DFT results

Crystal, System, Functional, Remark, Result
amorphous InGaZnO4 surface with OH at an areal density of 6.9 nm⁻², "C atom (in C2H6Si; bonded to 3 H and Si; C-Si 1.86 Å) of the adsorbed product of the step O-H* + O-SiMe2(NMe2)* → (O)2SiMe2* + HNMe2 (earlier: SiMe2(NMe2)2 binds at O-H and loses NMe2 as HNMe2), coverage 0.86 per nm²", r2SCAN on r2SCAN+rVV10 geometries, "one small patch, and a learned potential made the glass; the surface is metastable, as it has a lower form; the product may have lower forms", "net Bader charge of the carbon atom in the ground state -0.69 e; Q_Bader of C (final state, incl. core-hole charge) -1.38 e; increase in the adsorbate's Bader electron population with the core hole (an overestimate of the charge transfer) 0.12"
amorphous SiO2 surface with OH at an areal density of 4.1 nm⁻², "O atom (in a molecule with no bond to the surface; bonded to C; one of 6 alike) of intact adsorbed dicobalt hexacarbonyl tert-butylacetylene, coverage 0.69 per nm²", HSE06 ΔSCF on r2SCAN+rVV10 geometries, "not checked against measurements; one small patch, and a learned potential made the glass; the surface is metastable, as it has a lower form", core-level O 1s binding-energy shift (relative to O bonded to C in gaseous CCTBA) -0.55 eV
sapphire (alumina), "H_i–C_Al, charge +2, atom: O with 1 H at 1.01 Å and 3 Al at 1.88 to 1.91 Å, 1.0 Å from the defect", PBEsol ΔSCF on r2SCAN geometries, such values missed their lab check, ΔEB(O 1s) relative to the perfect crystal 2.36 eV
alpha-silicon nitride, "point defect Zr_Si, on the 6c site with 4 N neighbours at a mean 1.74 Å", r2SCAN with HSE06 band edges, less sure for a partly filled d or f shell; a charge may not be stable; an unsure finite-size correction; the carriers may be the host's own; the host's gap may be too narrow, E(4−/3−) - E_VBM 5.85 eV; E_CBM - E(4−/3−) 0.29 eV